DFT results

## bixbyite In2O3 [Ia-3], interstitial F next to interstitial H, charge 0, atom: In with 5 O at 2.11 to 2.21 Å and 1 F at 2.14 Å, 2.1 Å from the defect
PBEsol ΔSCF on r2SCAN geometries results
remark: such values missed their lab check, which had only other elements
ΔE_B(In 3d) relative to the same site in the perfect lattice: 0.08 eV
In 3d core-level binding energy shift relative to the average over In sites in the perfect crystal: 0.09 eV

## amorphous In-Ga-Zn oxide (In:Ga:Zn = 4:1:1), nearest metal to an H on metal at an O vacancy holding two H (charge 0)
HSE06 ΔSCF on r2SCAN geometries results
remark: not checked against measurements; a learned potential made the glass; most sites include a lasting rearrangement of the glass
average In 3d chemical shift at 5 indium sites from the mean indium binding energy in the defect-free film: -0.01 eV
In 3d binding energy minus its mean value in the defect-free film (minimum over 5 In sites): -0.58 eV
In 3d core-level binding energy shift relative to the In average in the defect-free film (maximum over 5 sites where the atom is In): 0.34 eV
1σ scatter in ΔE_B(In 3d) over 5 sites where the atom is In: 0.35 eV

## amorphous InGaZnO4 of low density (5.53 g/cm³), In atom (with a share of the trapped electrons; neighbours O at 2.18, 2.19, 2.20 and 2.22 Å; nearest metal In at 2.85 Å; 2.13 Å from the defect) at an O vacancy holding one H (charge -1; as H on metal; the missing O was bonded to 2 In and 1 Ga; nearest metals In at 1.9 Å, Ga at 1.9 Å, In at 2.1 Å, Zn at 3.9 Å and Zn at 3.9 Å)
HSE06 ΔSCF on r2SCAN geometries results
remark: not checked against measurements; a learned potential made the glass; metals trap two of the electrons, and in HSE06 such forms are almost never as stable as charge +1; without the cell's charged background, about 0.2 eV higher per unit of positive charge
E_B(In 3d) − ⟨E_B(In 3d, defect-free film)⟩: -0.48 eV

## amorphous In-Ga oxide (In:Ga = 1:2), In atom (with a share of the trapped electrons; neighbours O at 2.08, 2.13 and 2.26 Å; nearest metal Ga at 2.59 Å; 3.59 Å from the defect) at interstitial H (charge -1; as a hydroxyl; nearest metals In at 2.6 Å, In at 2.7 Å, Ga at 2.9 Å, Ga at 3.0 Å and Ga at 3.2 Å)
HSE06 ΔSCF on r2SCAN geometries results
remark: not checked against measurements; a learned potential made the glass; metals trap two of the electrons, and in HSE06 such forms are almost never as stable as charge +1; includes a lasting rearrangement of the glass; without the cell's charged background, about 0.2 eV higher per unit of positive charge
E_B(In 3d) − ⟨E_B(In 3d, defect-free film)⟩: -0.81 eV